When rhombohedral SrPbF4 (R-3m) (at the lattice parameters of SrCaF4) is calculated with HSE06, the computed energy gap is 5.68 eV.
We ran HSE06 on tetragonal NaHg2AlS4 (I-42m) and found that its computed energy gap is 1.98 eV.